{"formula": "Mn3Sn", "sg": "P6_3/mmc", "xc": "GGA-PBE", "net magnetic moment μ [μB per atom]": 1.30}
{"formula": "ZrTiNb4Si12", "sg": "P2", "xc": "PET-MAD-S 1.6 (machine-learned potential)", "incompressibility [GPa]": 151}